{"compound": "Sn5O10P2", "space_group": "P-1, No. 2", "method": "r2SCAN meta-GGA", "heat of formation [eV/atom]": -1.85}
{"compound": "YTa3N6", "space_group": "P21/m", "system": "N vacancy, site 2e at 0.47 0.25 0.1", "method": "DD-RSH-CAM", "remark": "further charges may be stable", "(+2/+3) charge transition level above the VBM [eV]": 1.22, "(+2/+3) charge transition level below the CBM [eV]": 0.00, "(+1/+2) charge transition level above the VBM [eV]": 1.22, "(+1/+2) charge transition level below the CBM [eV]": 0.00, "(0/+1) charge transition level above the VBM [eV]": 1.22, "(0/+1) charge transition level below the CBM [eV]": 0.00}